Simulation summary

With r2SCAN+rVV10, we obtain for t-phase Hf0.5Zr0.5O2 (P42/nmc) with 9.38% Ca (cation-site basis) and 4.69% compensating O vacancies (O-site basis) (fully relaxed Zr15Hf14Ca3O61 supercell, one special quasi-random structure) (remark: the tetragonal cell is distorted, and is tetragonal only on average; nearer to cubic than to tetragonal) a mean Z* of Ca of 2.53 e, a mean Z* of Hf of 5.22 e, a mean Z* of Zr of 5.29 e and a mean Z* of O of -2.62 e.
Calculations on t-phase Hf0.25Zr0.75O2 (P42/nmc) with 3.12% Ca (cation-site basis) and 1.56% compensating O vacancies (O-site basis) (fully relaxed Zr24Hf7CaO63 supercell, one special quasi-random structure) with r2SCAN+rVV10 yield a mean Z* of Ca of 2.54 e, a mean Z* of Zr of 5.40 e, a mean Z* of Hf of 5.30 e and a mean Z* of O of -2.69 e.